Calculated properties

ωB97M-V/SMD//B3LYP-D4 run on OH⁻-mediated Nb–O bond scission in the Nb2O5 model cluster NbO(OH)2-ONbO(OH)2 in water, 3 further explicit waters, etchant at 1 mol/L, hydrolysis (remark: this method missed its lab check; includes the metal's uptake of water; the metal may hold too few waters; forms with a further bridge, which can be much lower, were left out) finished: ΔE‡ for Nb–O cleavage relative to separated reactants = -143.1 kJ/mol, electronic energy of the post-reactive complex measured from the reactants at infinite separation = -139.6 kJ/mol
ωB97M-V/SMD//B3LYP-D4 run on the aqueous oxidation of the Ge-Ge bond of GeH(GeH3)(SiH3)-GeH3 (a cluster model of SiGe) by H2O2, 3 further explicit waters, etchant at 1 mol/L, one-step oxidation (remark: this method missed its lab check) finished: electronic energy of the transition state relative to the separated reactants (2 Ge-O bonds form, Ge-Ge breaks and O-O breaks) = 118.8 kJ/mol